First-principles data

Within r2SCAN+rVV10, Sc2Ti5Ge2N10 in P2/m, No. 10 is found to have a variation of reflectance R with polarisation at 633 nm of 12 points, a mean interband contribution to Im ε between 800 and 2500 nm of 19.4, a mean absorption cross section per unit volume of a small sphere in water at wavelengths from 700 to 1350 nm of 23.6 μm² per μm³ and a mean absorption cross section per unit volume of a small sphere in water at wavelengths from 400 to 700 nm of 14.3 μm² per μm³.
Within HSE06 hybrid DFT, BaAu2SnTe4 in I222, No. 23 is found to have a largest eigenvalue of the κ_l tensor at 300 K (HSE06 + BTE) of 0.53 W m⁻¹ K⁻¹.